Calculated properties

Compound & Case & Functional & Remark & Result \\
\hline
unsupported (110) nanosheet comprising 3 cationic layers of t-Hf$_{0.5}$Zr$_{0.5}$O$_2$ (P42/nmc) & 3.6 x 3.6 x 5.2 Å reference cell for hkl, interleaved Hf and Zr planes, uncovered surfaces & HSE06 on r2SCAN+rVV10 geometries & not checked against measurements; the film left that phase as it relaxed, and what it became depends on the search; the k-mesh can miss a band edge & ionisation energy (mean of both faces) 8.27 eV; electron affinity (mean of both faces) 2.77 eV; calculated band gap (counting any surface states) 5.49 eV \\
polar o-phase (Pca21) ZrO$_2$ (111) film with 5 layers of metal ions and vacuum on both sides & P ∥ c, 1×2 cell, 1 O²⁻ moved (P− face → P+ face) per 92 Å² & one-shot HSE06 on r2SCAN+rVV10 orbitals and geometries & this method missed its lab check; the k-mesh can miss a band edge & ionisation energy (from the bulk band edge, polarization's positive face) 8.12 eV; ionisation energy (from the bulk band edge, polarization's negative face) 7.84 eV \\